Computed values

DFT-PBEsol predicts that α-Ti (space group No. 194) has a density of 4.753 g cm⁻³, a nearest-neighbor distance averaged over all atoms of 2.840 Å, a lattice constant a of 2.902 Å, a c lattice constant of 4.586 Å and a mean bond length between the Ti site and its 12 nearest neighbours of 2.871 Å. In the lab, Ti (P63/mmc) shows a density of 4.51 g/cm³ (hex) and a = 2.95, c = 4.7 Å (hcp (A3)). DFT-PBEsol gives LiBi (space group P4/mmm) (at 4 GPa) (remark: doubtful) an electronic density of states near the Fermi level (within about 0.2 eV) of 0.297 states/eV per atom. MACE-MPA-0 (machine-learned potential) gives CuCo2Ni3 (space group C2/m) an E_f of 0.0 eV/atom. DFT-PBE predicts that YRe2 (space group P63/mmc) (on the lattice of ZrRe2) has a nearest-neighbor distance averaged over all atoms of 2.766 Å and a mean bond length between the Y site and its 16 nearest neighbours of 3.137 Å.